DFT results

Calculations on Mo substituting for Si at the coincidence interface of C54 TiSi2(001) with Si-terminated 3C-SiC(111) (minimum-energy site, area per solute 0.59 nm², surface cells matched 3:7, θ = 10.7°, ε(SiC) = 1.6% and 1%, a < b < c convention) with r²SCAN (remark: an idealized interface, with no sites tried inside the SiC) yield a shortest Mo–Si interatomic distance involving the solute of 2.41 Å, a shortest Mo–Ti interatomic distance involving the solute of 2.64 Å, a Bader charge of the Mo solute of -0.03 e, a Hirshfeld-projected local moment on the Mo impurity atom of 0.00 μ_B and a Mo solute Voronoi volume of 14.1 Å³.